DFT (PBEsol) gives the sodium mercury bromide NaHgBr₂ in R-3m, no. 166 (remark: doubtful: it relaxed to a cell whose proportions differ from the given one's by over 8%; without LO-TO splitting) a highest Γ-point phonon frequency of 157 cm^-1.
DFT (PBEsol) gives InBN₂ in P3m1, no. 156 (remark: without LO-TO splitting) a highest Γ-point phonon frequency of 1136 cm^-1.